DFT results

surface reaction in which Rh(cod)(Cp)* and O* give Rh(cyclo[CH2CH2CHCHCH2CHCHCH])(Cp)* and OH* on a Rh(100) slab, cod: 1,5-cyclooctadiene
functional: RPBE//rev-vdW-DF2
remark: a lower path, on which other bonds change too, may exist
barrier height from the separately adsorbed reactants: 1.82 eV

slab of Si(001) with an otherwise unterminated 2×1 surface, band of the bend of SiH bonded to two Ge and Si (the higher in wavenumber of 2 such; one mode per cell) at the reacting site after the step SiH2* → SiH* + H* (bridging neighbouring atoms of two dimers in one row (Ge and Ge)), 2.4 nm² cell
functional: rev-vdW-DF2
remark: not checked against measurements; the product may have lower forms
IR band intensity per simulation cell (electric field along the surface normal): 0.0 km/mol

amorphous Ga-Zn-O with Ga:Zn = 5:1, Zn atom (bonded to 4 O; 3.71 Å from the defect) at an O vacancy (charge +2; the missing O was bonded to 3 Ga; nearest metals Ga at 1.5 Å, Ga at 2.0 Å, Ga at 2.8 Å, Ga at 3.0 Å and Ga at 3.4 Å)
functional: LAK on r2SCAN geometries
remark: such values missed their lab check; a learned potential made the glass; the sign means little, as η is near 1
⁶⁷Zn quadrupole coupling C_Q (eQV_zz/h): 39.1 MHz

SiH3CH3 adsorbed on Co/Si-terminated CoSi(100) precovered with 1.3 iPr-amd per nm², 1.56 nm² cell, iPr-amd: N,N'-diisopropylacetamidinate
functional: RPBE//rev-vdW-DF2
remark: the same calculation in rev-vdW-DF2 missed its lab check on clean surfaces; it may split as it lands
chemisorption or physisorption energy (negative if bound): -0.02 eV

clean Mo(110) surface, band of the W-C stretch of C bonded to O and W (mixed with the skeletal bend at C bonded to O and W; 2 modes per cell) at the reacting site after the step W(CO)6 → W(CO)5* + CO*, 1.1 nm² cell
functional: DFT (PBEsol)
remark: not checked against measurements; the product may have lower forms
IR band intensity per simulation cell (electric field along the surface normal): 4.8 km/mol

o-HfO2 in Pca2_1, Al-Y pair (Al_Hf–Y_Hf), charge -1, spin 1/2, about C1 symmetry, nucleus: O with 1 Al at 1.90 Å, 1 Hf at 2.29 Å and 1 Y at 2.56 Å, with the most spin
functional: r2SCAN on HSE06 geometries
remark: this charge is never the stable one; the electron may be partly the host's own; in a test radical the isotropic part was over 25% off the all-electron value
¹⁷O hyperfine coupling (A_xx + A_yy + A_zz)/3: -88.6 MHz
uniaxial hyperfine constant b of the oxygen-17 nucleus (A∥ = a + 2b): -101 MHz

amorphous phase of In-Ga-Zn-O with 1:3:6 cation stoichiometry, Zn atom (bonded to 4 O at 1.90 to 2.10 Å), defect-free, quenched sample 8
functional: LAK on r2SCAN geometries
remark: such values missed their lab check; a learned potential made the glass
⁶⁷Zn quadrupole coupling C_Q (eQV_zz/h): -20.2 MHz

gas-phase dissociative ionization e⁻ + RhCp(CO)(thf) → RhCp(CO)⁺ + THF + 2 e⁻, thf: tetrahydrofuran
functional: PBE0-D3(BJ)//ωB97X-D3(BJ)
remark: not checked against measurements
thermochemical onset at 0 K: 7.72 eV

α-quartz O2Si, Zr-Cu pair (Zr_Si–Cu_i), charge 0, spin 1/2, about C1 symmetry, nucleus: O with 2 Si at 1.63 to 1.64 Å and 1 Cu at 2.19 Å, 2.19 Å from the atom with the most spin
functional: DD-PBE0 on HSE06 geometries
remark: this charge is never the stable one
¹⁷O hyperfine coupling (A_xx + A_yy + A_zz)/3: -20.6 MHz
uniaxial hyperfine constant b of the oxygen-17 nucleus (A∥ = a + 2b): -1.73 MHz
¹⁷O nuclear quadrupole coupling e²Qq/h: -5.26 MHz
spin density integrated over the atom's Voronoi cell: 0.016 electrons

interstitial Mn inside the layer in free-standing monolayer 2H-MoSe2
functional: rev-vdW-DF2
remark: the same atoms are lower as another defect; not checked against measurements
formation energy in the 0 charge state from α-Mn: 3.04 eV

aniline adsorbed on GaN(0001), with three Cl for every four top Ga atoms, coverage 0.95 per nm², intact
functional: rev-vdW-DF2//r2SCAN+rVV10
remark: not checked against measurements; the slab has an unscreened polarization field; a bond of the surface opens
E_slab+ads − E_slab − E_ads,free: -0.44 eV

hydroxylated (1-102) surface of α-Al2O3 at OH coverages of 4.1 nm⁻² (terminal) and 4.1 nm⁻² (bridging), band of the bend of OH bonded to Al (the lower in wavenumber of 2 such; one mode per cell) at the reacting site after the step O-H* + HfCl4 → O-HfCl3* + HCl, 1.2 nm² cell
functional: DFT (PBEsol)
remark: not checked against measurements; the product may have lower forms
IR band intensity per simulation cell (electric field along the surface normal): 1.7 km/mol